First-principles data

When TaNb4Ir5 (space group P4/mmm) is calculated with r2SCAN, the interband ε<sub>2</sub> at 3 eV is 27 and the interband ε<sub>2</sub> at 5 eV is 14. When F<sub>6</sub>LiRh (space group R-3) is calculated with r2SCAN, the effective mass of electrons in the (001) plane is 30 mₑ and the electron effective mass along the c axis is 16 mₑ. We ran r²SCAN+rVV10 on Ba2SrIn2Sb4 (space group C2/m) and found that its interband ε<sub>2</sub> at 0.5 eV is 2.4, its interband ε<sub>2</sub> at 0.75 eV is 2.8, its interband ε<sub>2</sub> at 1 eV is 5.8, its interband ε<sub>2</sub> at 1.25 eV is 9.0, its interband ε<sub>2</sub> at 1.5 eV is 8.2 and its interband ε<sub>2</sub> at 2 eV is 10. When Mo<sub>5</sub>Nb<sub>6</sub>Ti (space group Cmmm) is calculated with r2SCAN, the number of electrons in occupied 3d states per Ti atom is 2.8, the barycentre of the filled part of the Ti 3d band referenced to the Fermi energy is -1.30 eV, the number of electrons in occupied 4d states per Nb atom is 4.2, the barycentre of the filled part of the Nb 4d band referenced to the Fermi energy is -1.98 eV, the number of electrons in occupied 4d states per Mo atom is 5.3 and the barycentre of the filled part of the Mo 4d band referenced to the Fermi energy is -1.94 eV. We ran r2SCAN on B<sub>7</sub>IrY<sub>3</sub> (space group Cmcm) and found that its unscreened free-electron (Drude) plasma energy is 2.33 eV, its lowest unscreened intraband plasma energy over electric-field directions is 2.04 eV, its position of the lowest plasmon resonance is 18.51 eV, its absorptance averaged over the solar spectrum in the opaque limit is 55 %, its fraction of daylight transmitted by a 10-nm-thick film is 35 % and its spectral width of the hyperbolic regime is 0.00 eV. We ran r²SCAN+rVV10 on Br<sub>5</sub>In<sub>2</sub>SrTl (space group Cmc2<sub>1</sub>) and found that its energy above hull (E<sub>hull</sub>) is 96 meV atom⁻¹, its cohesive energy (E<sub>coh</sub>) is 3.15 eV/atom, its D<sub>calc</sub> is 4.56 g cm⁻³ and its formation energy per atom including spin-orbit coupling is -1.238 eV/atom. We ran r2SCAN on Ca<sub>7</sub>N<sub>9</sub>NbSi<sub>2</sub> (space group P2<sub>1</sub>/m) and found that its linear pressure coefficient of E<sub>g</sub> is -1.7 meV/GPa, its calculated volume deformation potential of the band gap a<sub>V</sub> is 0.18 eV, its calculated volume deformation potential of the minimum direct band gap is 0.18 eV and its modulus of hydrostatic compression is 107 GPa. When InSc<sub>2</sub>Zn<sub>2</sub> (space group P4/mbm) is calculated with r2SCAN, the ρλ product along the least favorable axis is 29.4 ×10⁻¹⁶ Ω m².